First-principles data

crystal & space group & case & theory & remark & result \\
\hline
CuAlAsCl & R3m & - & r2SCAN+rVV10 & doubtful & density of states within about 0.2 eV of the Fermi level 0.152 states/eV per atom; mean Fermi velocity 9.449 10⁵ m/s \\
Li5As & R32 & - & LAK & - & density of states within about 0.2 eV of the Fermi level 0.310 states/eV per atom \\
TiMoS$_3$Se & P3m1 & with the lattice vectors of WMoS$_3$Se & PBE+D3(BJ) & - & density of states within about 0.2 eV of the Fermi level 0.270 states/eV per atom \\
rhombohedral antimony & - & biaxial ε$_∥$ = +3.6%, (0001) plane & revPBE & doubtful & density of states within about 0.2 eV of the Fermi level 0.072 states/eV per atom \\
Nb2MnB2 & P4/mbm & - & r²SCAN & - & density of states within about 0.2 eV of the Fermi level 0.448 states/eV per atom; spin polarisation near the Fermi level 38.34 %; largest spin moment on one atom 0.977 μB \\
WMo2CrN4 & P3m1 & -3% uniaxial strain along [0001] & GGA-PBEsol & - & density of states within about 0.2 eV of the Fermi level 0.506 states/eV per atom; energy relative to the unstrained cell 20.19 meV/atom; uniaxial stress, positive in tension -22.64 GPa \\
Ga2CO & P3m1 & -1.5% uniaxial strain along [11-20] & GGA-PBE & - & density of states within about 0.2 eV of the Fermi level 0.117 states/eV per atom \\
CuRu$_3$ & R$\bar{3}$m & - & GGA-PBEsol & - & density of states within about 0.2 eV of the Fermi level 0.885 states/eV per atom \\
CrPbO$_4$ & Cmmm & biaxial ε$_∥$ = -1%, (001) plane & LDA & - & density of states within about 0.2 eV of the Fermi level 0.443 states/eV per atom; spin polarisation near the Fermi level 94.15 %; largest spin moment on one atom 1.857 μB \\
Co$_3$Cu & I4/mmm & biaxial ε$_∥$ = -1.6%, (110) plane & GGA-PBEsol & - & density of states within about 0.2 eV of the Fermi level 1.233 states/eV per atom; mean Fermi velocity 2.492 10⁵ m/s; spin polarisation near the Fermi level -73.96 %; largest spin moment on one atom 1.712 μB; mean in-plane stress, positive in tension -6.478 GPa \\
ZrTi$_3$Si$_2$Ge$_2$ & Pm & biaxial ε$_∥$ = +1.6%, (010) plane & r²SCAN & - & density of states within about 0.2 eV of the Fermi level 0.411 states/eV per atom; energy relative to the unstrained cell 6.592 meV/atom; mean in-plane stress, positive in tension 4.048 GPa \\
Al & Fm-3m & - & LDA & - & density of states within about 0.2 eV of the Fermi level 0.378 states/eV per atom; mean Fermi velocity 15.00 10⁵ m/s \\
MnAgRb₂F₆ & Fm-3m & -1.6% uniaxial deformation along [111] & GGA-PBEsol & - & density of states within about 0.2 eV of the Fermi level 0.212 states/eV per atom; spin polarisation near the Fermi level 100 %; largest spin moment on one atom 3.333 μB; energy relative to the unstrained cell 0.557 meV/atom; uniaxial stress, positive in tension -0.683 GPa \\
HfRh3 & Pm-3m & -3.6% biaxial strain in the (001) plane, other dimensions held & r²SCAN & - & density of states within about 0.2 eV of the Fermi level 0.753 states/eV per atom; mean Fermi velocity 4.947 10⁵ m/s; energy relative to the unstrained cell 72.74 meV/atom; mean in-plane stress, positive in tension -23.75 GPa \\
NbCo2Al & P4/mmm & - & LDA & - & density of states within about 0.2 eV of the Fermi level 0.724 states/eV per atom; mean Fermi velocity 3.817 10⁵ m/s \\
β-tin silicon & - & - & r²SCAN & - & density of states within about 0.2 eV of the Fermi level 0.330 states/eV per atom; mean Fermi velocity 13.32 10⁵ m/s \\
SnSb (tin antimonide) & P4/mmm & +1.5% [110] uniaxial strain, lateral dimensions fixed & GGA-PBE & - & density of states within about 0.2 eV of the Fermi level 0.582 states/eV per atom; uniaxial stress, positive in tension 1.129 GPa \\
TaMoSe$_4$ & P$\bar{6}$m2 & - & r2SCAN+D3(BJ) & - & density of states within about 0.2 eV of the Fermi level 0.393 states/eV per atom \\
C15 HfMo$_2$ & - & +1% [110] uniaxial strain, lateral dimensions fixed & revPBE & - & density of states within about 0.2 eV of the Fermi level 0.532 states/eV per atom \\
La$_2$FeAlO$_6$ & P4/mmm & - & r²SCAN & - & density of states within about 0.2 eV of the Fermi level 0.233 states/eV per atom; spin polarisation near the Fermi level -52.44 % \\
Mn$_2$PdPtNi$_4$ & Pmm2 & - & GGA-PBEsol & - & density of states within about 0.2 eV of the Fermi level 1.032 states/eV per atom; spin polarisation near the Fermi level 10.69 %; largest spin moment on one atom 3.439 μB \\
TiVO$_4$ & Cmmm & biaxial ε$_∥$ = -1.6%, (100) plane & GGA-PBEsol & - & density of states within about 0.2 eV of the Fermi level 0.439 states/eV per atom; spin polarisation near the Fermi level 94.25 %; largest spin moment on one atom 0.717 μB; energy relative to the unstrained cell 10.28 meV/atom; mean in-plane stress, positive in tension -10.49 GPa \\
MnCo$_7$ & P4/mmm & biaxial ε$_∥$ = +1%, (110) plane & GGA-PBE & - & density of states within about 0.2 eV of the Fermi level 1.266 states/eV per atom; spin polarisation near the Fermi level -71.27 %; largest spin moment on one atom 3.044 μB; energy relative to the unstrained cell 2.431 meV/atom; mean in-plane stress, positive in tension 3.437 GPa \\
fluorite hafnium dihydride & - & - & GGA-PBE & - & density of states within about 0.2 eV of the Fermi level 0.411 states/eV per atom; mean Fermi velocity 2.804 10⁵ m/s \\